Computed values

crystal	space group	system	functional	remark	formation energy [eV]
fluorite SrF2	Fm-3m	neutral Sr vacancy, 24-atom cell, F-rich	PBEsol	doubtful: it includes the strain energy of another functional's geometry	2.33
monoclinic InGaAlAs$_{3}$	Pm, monoclinic	neutral Al antisite on the Ga site (site 1 of 2), 24-atom cell, from the pure elements	WC	doubtful: it includes the strain energy of another functional's geometry	-0.31